First-principles data

Q: What does r2SCAN+rVV10 give for monoclinic Cd₃CsBr₇ (space group C2/m)?
A: The electron effective mass along b is 0.28 mₑ, the effective mass of electrons at an angle of 21° to [101] is 0.32 mₑ and the effective mass of electrons at an angle of 2° to [101̄] is 0.45 mₑ.

Task: estimate the r²SCAN result for tetragonal InCo₂CrC (space group P4/mmm).
Answer: EFG tensor eigenvalue V_zz for Cr -8.97 ×10²¹ V/m², chromium electric field gradient (EFG) asymmetry parameter 0.00, magnitude of C_Q(Cr) 32.5 MHz, max. NQR freq. (Cr) 16.3 MHz, EFG tensor eigenvalue V_zz for Co 3.40 ×10²¹ V/m² and cobalt electric field gradient (EFG) asymmetry parameter 0.19